[r2SCAN+D3(BJ)] Ti3ZrS3Se5 (Cm), at 4 gigapascals: unit-cell parameter a = 23.40 Å, cell length b = 3.496 Å, unit-cell parameter c = 6.050 Å, mass density = 5.040 g/cc, mean nearest-neighbour distance = 2.469 Å, shortest S nearest-neighbour distance = 2.402 Å
[DFT-r2SCAN] Sc5Sb (scandium antimonide) (Cmmm), at 2 gigapascals: unit-cell parameter a = 4.420 Å, cell length b = 13.96 Å, unit-cell parameter c = 4.440 Å, mass density = 4.201 g/cc, mean nearest-neighbour distance = 3.124 Å, shortest Sb nearest-neighbour distance = 3.133 Å
[DFT-PBEsol] Co6SiSb (P4/mmm): unit-cell parameter a = 3.556 Å, unit-cell parameter c = 7.028 Å, mass density = 9.409 g/cc, mean nearest-neighbour distance = 2.433 Å, shortest Si nearest-neighbour distance = 2.406 Å, maximum distance from Si to its first-shell neighbors = 2.514 Å
[DFT-PBEsol] MnFe2MgN (manganese iron magnesium nitride) (P4/mmm), under biaxial strain of +1% in the (001) plane: unit-cell parameter a = 3.820 Å, unit-cell parameter c = 3.719 Å, mass density = 6.270 g/cc, mean nearest-neighbour distance = 2.041 Å, shortest Mg nearest-neighbour distance = 2.666 Å, maximum distance from Mg to its first-shell neighbors = 2.701 Å
[DFT-r2SCAN] Ca3Au2Zn2Sb4 (calcium gold zinc antimonide) (P-3m1), under biaxial strain of +1.2% in the (0001) plane: unit-cell parameter a = 4.643 Å, unit-cell parameter c = 15.44 Å, mass density = 6.520 g/cc, mean nearest-neighbour distance = 2.879 Å, shortest Sb nearest-neighbour distance = 2.691 Å, maximum distance from Sb to its first-shell neighbors = 2.770 Å
[r2SCAN+rVV10] PtSSe (P3m1), under biaxial strain of -3% in the (0001) plane: unit-cell parameter a = 3.530 Å, unit-cell parameter c = 22.39 Å, mass density = 8.413 g/cc, mean nearest-neighbour distance = 2.427 Å, shortest Pt nearest-neighbour distance = 2.385 Å, maximum distance from Pt to its first-shell neighbors = 2.484 Å
[DFT-r2SCAN] TaPt2S4Te2 (C2/m), under biaxial strain of +1.5% in the (001) plane: unit-cell parameter a = 18.95 Å, cell length b = 3.673 Å, unit-cell parameter c = 6.278 Å, mass density = 7.296 g/cc, mean nearest-neighbour distance = 2.490 Å, shortest S nearest-neighbour distance = 2.395 Å
[DFT-r2SCAN] AlIn2Sb3 (aluminum indium antimonide) (Imm2), [100] axis strained uniaxially by -1%: unit-cell parameter a = 5.918 Å, cell length b = 35.36 Å, unit-cell parameter c = 6.091 Å, mass density = 6.482 g/cc, mean nearest-neighbour distance = 2.916 Å, shortest Al nearest-neighbour distance = 2.809 Å
[DFT-HSE06] B6As5Sb (Pm): unit-cell parameter a = 5.945 Å, cell length b = 3.428 Å, unit-cell parameter c = 8.401 Å, mass density = 5.444 g/cc, mean nearest-neighbour distance = 2.072 Å, angle β between the conventional lattice vectors a and c = 90.03 °
[DFT-HSE06] Cd7STe6 (R3m), under biaxial strain of -0.5% in the (0001) plane: unit-cell parameter a = 4.550 Å, unit-cell parameter c = 78.79 Å, mass density = 5.589 g/cc, mean nearest-neighbour distance = 2.770 Å, shortest S nearest-neighbour distance = 2.552 Å, maximum distance from S to its first-shell neighbors = 2.702 Å
[DFT-r2SCAN] Sn6Ge7Pb3 (Pm): unit-cell parameter a = 7.647 Å, cell length b = 4.398 Å, unit-cell parameter c = 14.63 Å, mass density = 6.218 g/cc, mean nearest-neighbour distance = 2.644 Å, angle β between the conventional lattice vectors a and c = 90.25 °
[HSE06+D3] Zr3Br2Cl4 (P3m1): unit-cell parameter a = 3.420 Å, unit-cell parameter c = 20.64 Å, mass density = 4.567 g/cc, mean nearest-neighbour distance = 2.632 Å
[HSE06+D3] Sb2Se2Te (R-3m), at 2 gigapascals: unit-cell parameter a = 4.050 Å, unit-cell parameter c = 28.63 Å, mass density = 6.480 g/cc, mean nearest-neighbour distance = 2.838 Å, shortest Te nearest-neighbour distance = 3.098 Å, maximum distance from Te to its first-shell neighbors = 3.098 Å; vs experimental value: Sb2Se2Te (hexagonal, R-3m) at ambient pressure: a = 4.12, c = 29.5 Å (single crystal, approximate, end of single-phase solid solution range)
[DFT-HSE06] Sc2InGaN4 (scandium indium gallium nitride) (Ima2), at 5 gigapascals: unit-cell parameter a = 6.692 Å, cell length b = 6.717 Å, unit-cell parameter c = 9.603 Å, mass density = 5.085 g/cc, mean nearest-neighbour distance = 2.014 Å, shortest Ga nearest-neighbour distance = 1.960 Å
[DFT-r2SCAN] CoAuInSb (cobalt gold indium antimonide) (Pmn2_1): unit-cell parameter a = 4.044 Å, cell length b = 5.301 Å, unit-cell parameter c = 7.363 Å, mass density = 10.36 g/cc, mean nearest-neighbour distance = 2.613 Å
[DFT-r2SCAN] HfCoGa2 intermetallic (Cmcm): unit-cell parameter a = 3.991 Å, cell length b = 9.402 Å, unit-cell parameter c = 6.351 Å, mass density = 10.51 g/cc, mean nearest-neighbour distance = 2.467 Å, shortest Co nearest-neighbour distance = 2.409 Å